Simulation summary

Compound & Symmetry & System & Theory & Formation energy E$_f$ of the most favorable Mn–Si swap defect [eV] \\
\hline
MnGaSi & I4/mmm & elements: Mn and Si & r2SCAN & 2.00 \\